crystal; symmetry; case; functional; remark; result
ordered Hf0.5Zr0.5O2; #7; pair made of fluorine incorporated on the oxygen sublattice and scandium incorporated on the hafnium sublattice, ordered alloy, ground-state structure in each charge state; HSE; not checked against measurements; "lowest principal value of the elastic dipole (positive if it expands the crystal) (charge 0) -1.8 eV; middle principal value of the elastic dipole (positive if it expands the crystal) (charge 0) 1.0 eV; highest principal value of the elastic dipole (positive if it expands the crystal) (charge 0) 2.5 eV"
fluorinated hexagonal wurtzite (P6_3mc) ZnO(10-10) with 11.9 F/nm²; -; ligand transfer F* + HI → I* + HF, which hands I to a top Zn atom (originally bonded to 4 F and 1 O), 1.34 nm² slab cell; RPBE//r²SCAN+rVV10; "not checked against measurements; the surface is metastable, as it has a lower form"; "energy of the most strongly bound state found (relative to the separated reactants) -0.53 eV; reaction energy (from the most strongly bound state found to the separated products) -0.01 eV"
amorphous oxide with a metal composition of In:Ga:Zn = 3:1:1; -; "O atom (bonded to 1 In and 2 Ga; 3.97 Å from the defect) at an O vacancy holding two H (charge 0; as two H on metals; the missing O was bonded to 4 In; nearest metals In at 2.1 Å, In at 2.2 Å, In at 2.4 Å, In at 2.6 Å and In at 3.8 Å)"; HSE06 on r²SCAN geometries; "such values missed their lab check; a learned potential made the glass; the structure isn't a minimum in HSE06"; quadrupole coupling C_Q of ¹⁷O 4.75 MHz
a-InGaZnO4 (6.9 OH/nm²); -; band of the Ga-C stretch of CH3 bonded to Ga (one mode per cell) at the reacting site after the step O-GaMe2* + H2O → O-GaMe(OH)* + CH4 (earlier: GaMe3 binds at O-H and loses Me as CH4), 1.2 nm² per periodic cell; GGA-PBEsol; "not checked against measurements; one small patch, and a learned potential made the glass; the product may have lower forms; rough, from few k-points"; infrared intensity (per cell, summed over both in-plane directions) 19 km/mol
amorphous Ga-Zn-O with Ga:Zn = 1:5; -; "O atom (bonded to 3 Zn; 2.36 Å from the defect) at interstitial H (charge -1; as a hydroxyl; nearest metals Ga at 2.4 Å, Zn at 2.6 Å, Zn at 2.7 Å, Zn at 2.8 Å and Zn at 2.8 Å)"; r²SCAN; "not checked against measurements; a learned potential made the glass; metals trap two of the electrons, and in HSE06 such forms are almost never as stable as charge +1; includes a lasting rearrangement of the glass; without the cell's charged background, about 0.2 eV higher per unit of positive charge; with the core hole its sign may differ"; "initial-state O 1s binding-energy shift (relative to its element's mean in the defect-free film) -0.38 eV; initial-state O 1s binding-energy shift (relative to the same atom without the defect) 0.13 eV"
polar orthorhombic (Pca21) Hf0.5Zr0.5O2 with Lu on 6.25% of the cation sites and compensating vacancies on 1.56% of the O sites; -; (001) film at 0% biaxial strain, one quasi-random Hf15Zr15Lu2O63 cell, uniform polarization reversal with oxygen crossing the cation planes, through Pbcm; HSE06 on r²SCAN+rVV10 geometries; -; calculated band gap (at the transition state) 4.77 eV
initially bare amorphous HfO2 surface modified by 10.0 added HF per nm²; -; recoil ejection of HF from the surface, outward momentum normal to the surface imparted to the entire HF moiety, attached via 1 F–Hf bond with its F lying 1.84 Å beneath the topmost atom, 1.19 nm² simulation cell, 0 K; PBEsol on r²SCAN geometries; "not checked against measurements; a learned potential made the glass"; frozen-atom removal energy (to take neutral HF far away with every atom frozen) 1.61 eV
pseudomorphic Si0.5Ge0.5 layer on the Si(001) substrate; -; "Ge atom (bonded to 3 Si at 2.40 to 2.66 Å and 1 Ge at 2.44 Å; 3.5 Å from the defect's centre; 0.9 Å into the Si0.5Ge0.5 from the interface) at a Ge vacancy (charge -2; 3.5 Å into the Si0.5Ge0.5 from the interface) in a stack"; PBEsol ΔSCF on HSE06 geometries; "atoms' shifts narrowly missed their lab check; one small model of the interface"; "core-level Ge 2p binding-energy shift (relative to the same atom without the defect) -0.75 eV; initial-state part of the Ge 2p shift (relative to the same atom without the defect) -0.65 eV; final-state (screening) part of the Ge 2p shift (relative to the same atom without the defect) -0.10 eV"
clean Al(111) surface after addition of 1.2 H/nm²; -; recoil ejection of AlH from the surface, kick along the outward normal to the group AlH as a whole, which has 9 Al-Al and 2 H-Al bonds to the surface and whose Al lies 0.86 Å below the highest atom, 0.83 nm² cell at 0 K, one trajectory after a recoil of 4.734 eV, the departing fragment being the kicked atoms with any ligands that hung on them, less any that have broken away; r²SCAN molecular dynamics; -; "greatest force pulling the departing fragment back 1.60 eV/Å; rise of the departing fragment at the greatest force 3.58 Å"
clean hexagonal La2O3(0001); -; ordered monolayer of the thiol C6H6S (R-SH → RS* + H*, R = phenyl, H* on a surface anion), 3.74 molecules/nm², 2 per cell; optB88-vdW on rev-vdW-DF2 geometries; "not checked against measurements; includes a rearrangement of the surface"; reaction energy per molecule (from the uncoated surface and the gas, negative if favourable) -1.90 eV
tetragonal ZrAl3 intermetallic; #139; D0₂₃ type, tensile loading in the [001] direction under uniaxial stress; r²SCAN; past the first instability in r2SCAN; "transverse strain (perpendicular to the load and to [100], at 15% tensile strain) -1.5 %; transverse strain (perpendicular to the load and to [100], at 17.5% tensile strain) -1.9 %; transverse strain (perpendicular to the load and to [100], at 20% tensile strain) -2.3 %; transverse strain (perpendicular to the load and to [100], at 22.5% tensile strain) -3.0 %"
amorphous In-Ga-O with In:Ga = 3:1; -; "In atom (bonded to 5 O; 3.29 Å from the defect) at an O vacancy holding one H (charge +1; as H on metal; the missing O was bonded to 4 In; nearest metals In at 1.9 Å, In at 2.3 Å, In at 2.6 Å, In at 2.8 Å and In at 3.3 Å)"; r²SCAN; "not checked against measurements; a learned potential made the glass; without the cell's charged background, about 0.2 eV higher per unit of positive charge; with the core hole its sign may differ"; "initial-state In 1s binding-energy shift (relative to its element's mean in the defect-free film) -0.34 eV; initial-state In 1s binding-energy shift (relative to the same atom without the defect) -0.08 eV"
gallium arsenide GaAs; -; pair made of antisite arsenic on the gallium sublattice and copper incorporated on the gallium sublattice, most stable configuration of each charge state; DD-r²SCAN; -; "transition level above valence band (0/-1) 0.96 eV; pressure coefficient of the transition level's height above the valence band (0/-1) 23 meV/GPa; pressure coefficient of the transition level's depth below the conduction band (0/-1) 91 meV/GPa"
trimethylgallium molecule adsorbed on the bare (110) surface of RuO2; -; coverage 0.85 × 10¹⁴ cm⁻², molecular state; r²SCAN+rVV10; "this method missed its lab check; the slab's magnetism is unchecked; the slab's magnetism is probably much exaggerated; at best metastable, as a reacted form is lower in r2SCAN+rVV10"; adsorption energy (negative if bound) -1.74 eV
aqueous cleavage of the Ge-O bond of GeH(GeH3)2-OH (a cluster model of germanium) by F⁻; -; 3 additional explicit waters, etchant concentration 1 mol/L, associative mechanism, alternative to the lowest-energy path located; ωB97M-V/C-PCM//B3LYP-D4; "this method missed its lab check; rough, as a constrained structure stands in for a saddle"; Gibbs energy barrier at 25 °C (largest rise from the reactants or any minimum reached first) 93.5 kJ/mol
SiH3F* scission to SiH2F* + H* on Si-terminated ZrSi2 (021) (axis convention c < a < b); -; -; r²SCAN+rVV10//rev-vdW-DF2; "the same calculation in rev-vdW-DF2 missed its lab check; the barrier may be too low, as DFT didn't follow the whole path"; "activation barrier from the adsorbed reactant 0.26 eV; energy of the transition state relative to the gas-phase reactant -0.24 eV"
amorphous Si40C44H60 (SiC:H, [H] = 42 at.%); -; reaction Si-CH3 + CH3OH → Si-OCH3 + CH4 of one molecule with one Si-CH3 bond, one low-TS site: 1.87 Å Si–C bond, target Si with 1 H and 3 C nearest neighbours, departing C with 3 H and 1 Si nearest neighbours at angles of 107°, 112° and 114° to the bond; transition-state theory on r²SCAN+rVV10; "not checked against measurements; the glass is a bond-switching model; no tunnelling or back reaction"; "log10 of the prefactor in s⁻¹ (including the zero-point term, 25 °C) 14.7; log10 of the rate constant in s⁻¹ (once the molecule is beside the bond, 400 °C) 0.2; log10 of the rate per bond in s⁻¹ (in equilibrium with the gas at 1 bar, 400 °C) -8.2; log10 of the prefactor in s⁻¹ (including the zero-point term, 400 °C) 13.5; log10 of the rate constant in s⁻¹ (once the molecule is beside the bond, 900 °C) 5.5; log10 of the rate per bond in s⁻¹ (in equilibrium with the gas at 1 bar, 900 °C) -2.8"
H-terminated Ge(111) (one H per top Ge atom) with 9.6 H per nm² additionally adsorbed; -; 1.25 nm² slab cell; r²SCAN+rVV10; "a rebuilt layer, which a real surface needn't reach; this method missed its lab check on level shifts"; shift of the vacuum level from the unmodified surface (against the potential deep in the slab) 0.01 eV
a shorted capacitor of polar (Pca21) Hf0.5Zr0.5O2 (001) between Ti-ended TiN(111) electrodes; -; 8 cation planes thick, ordered alloy, rock-salt TiN strained to fit the film, abrupt single-domain model, polarization counted from cubic fluorite, with W in place of the metal of the electrode's first plane at its top interface, polarized toward the top interface; LDA on r²SCAN+rVV10 geometries; the same calculation in HSE06 missed its lab check; "electron barrier (interface that the polarization points away from) 0.76 eV; electron barrier (interface that the polarization points toward) 1.33 eV; hole barrier (interface that the polarization points away from) 3.23 eV; hole barrier (interface that the polarization points toward) 2.66 eV"
polar orthorhombic HfO2 (space group 29) with cation-site Al at 12.5% and compensating O vacancies on 3.12% of the O sublattice; -; -2% biaxially strained (111) film, disorder represented by a single Hf28Al4O62 SQS, concerted polarization flip, polar and spacer layers exchanging roles; LDA; "not checked against measurements; a more distorted form of the stress-free polar phase is lower; probably an upper bound"; switching barrier 13.4 meV per formula unit
clean (110) surface of tantalum; -; "Si atom (in SiH2; bonded to 2 H, and to 3 Ta of the surface) of the adsorbed product of the step SiH2Cl* → SiH2* + Cl* (earlier: SiH2Cl2 dissociates at its bond to Cl), θ = 0.81 nm⁻²"; RPBE ΔSCF on r²SCAN+rVV10 geometries; "not checked against measurements; the product may have lower forms"; core-level Si 2p3/2 binding-energy shift (relative to Si bonded to 2 H and 2 Cl in gaseous SiH2Cl2, after adding the adsorbate-free surface's work function) -5.10 eV
encounter complex for gas-phase conversion of InH2F and BH3 into InH3 and BH2F by ligand exchange; -; total electron spin 0; ωB97M-V//ωB97X-D3(BJ); not checked against measurements; enthalpy at 298 K relative to the separated reactants -108.2 kJ/mol
Mg-doped InSb (F-43m, 4.5×10²⁰ cm⁻³, 3.12% of In sites substituted); -; ordered neutral dopants, r2SCAN+rVV10 lattice parameters of the pristine host, spin-orbit coupling neglected; LAK on r²SCAN geometries; the same calculation in HSE06 missed its lab check; "calculated change in the band gap (undoped host with as many holes in jellium) -0.002 eV; rise of the absorption edge (undoped host with as many holes in jellium) 0.397 eV; optical effective mass (undoped host with as many holes in jellium) 0.381 m_e; unscreened plasma energy (undoped host with as many holes in jellium) 1.28 eV"
θ-Al2O3; -; pair made of nitrogen incorporated on the oxygen sublattice and the oxygen vacancy, charge 0, spin 1/2, on the O site with 3 Al at a mean 1.83 Å and the O site with 4 Al at a mean 1.93 Å, about Cs symmetry, nucleus: O with 3 Al at 1.76 to 1.89 Å, 3.43 Å from the atom with the most spin, mean of 2 alike; PBEsol on HSE06 geometries; this charge is never the stable one; "isotropic ¹⁷O hyperfine coupling a -11.3 MHz; axial ¹⁷O hyperfine coupling b (A∥ = a + 2b) -1.98 MHz; quadrupole coupling eQVzz/h of ¹⁷O 3.33 MHz; net spin on the atom (in its Voronoi cell) 0.019 electrons"